First-principles data

titanium monosilicide [No. 62], one He atom captured by the Ti monovacancy, He with 7 Si and 6 Ti neighbors; r²SCAN (remark: not checked against measurements); E_b of interstitial He to the vacancy (no ZPE, E_b > 0 for attraction) 2.84 eV; ZPE-corrected binding energy of interstitial helium to the vacancy (positive for attraction) 2.84 eV
pentatitanium trisilicide [No. 193], one He atom captured by the Ti monovacancy, energetically most favorable Ti site, He adjacent to 8 Ti and 6 Si; r²SCAN (remark: not checked against measurements); E_b of interstitial He to the vacancy (no ZPE, E_b > 0 for attraction) 0.86 eV; ZPE-corrected binding energy of interstitial helium to the vacancy (positive for attraction) 0.85 eV
dinickel silicide [No. 62], one He atom captured by the Ni monovacancy, most stable Ni vacancy site, He with 5 Si and 8 Ni neighbors; RPBE on rescaled r²SCAN geometries (remark: not checked against measurements; includes the vacancy's move to another kind of site); E_b of interstitial He to the vacancy (no ZPE, E_b > 0 for attraction) 2.77 eV; trapping energy of interstitial helium at the vacancy (positive if trapping is favourable, including r2SCAN zero-point energy) 2.79 eV
Pd2Si [P-62m], He trapped at a vacancy of Si, the lowest of the inequivalent Si sites, He next to 9 Pd; RPBE on rescaled r²SCAN geometries (remark: not checked against measurements); E_b of interstitial He to the vacancy (no ZPE, E_b > 0 for attraction) 0.93 eV; trapping energy of interstitial helium at the vacancy (positive if trapping is favourable, including r2SCAN zero-point energy) 0.94 eV